First-principles data

With r²SCAN, we obtain for rhombohedral SrNiCuZn in R3m a nearest neighbours (Ni–Zn) of 2.43 Å, a nearest neighbours (Cu–Zn) of 2.45 Å and a nearest neighbours (Sr–Ni) of 2.93 Å.

Calculations on TiTaMnRu in P4mm with r²SCAN yield a field gradient Vzz (Ru) of -0.56 ×10²¹ V/m², a field gradient's asymmetry (Ru) of 0.00, a quadrupole coupling size (Ru) of 6.19 MHz and a highest NQR line (Ru) of 1.86 MHz.

Calculations on triclinic LiIn(IO3)4 in P-1 with r2SCAN+rVV10 yield a field gradient Vzz (Li) of 0.076 ×10²¹ V/m², a field gradient's asymmetry (Li) of 0.26, a quadrupole coupling size (Li) of 0.073 MHz, a highest NQR line (Li) of 0.037 MHz, a field gradient Vzz (In) of -5.26 ×10²¹ V/m² and a field gradient's asymmetry (In) of 0.87.

Calculations on Nb4RhC2 in Cmcm with r²SCAN yield a mean Bader basin volume (Nb) of 13.3 Å³, a mean Bader basin volume (Rh) of 20.9 Å³ and a mean Bader basin volume (C) of 11.8 Å³.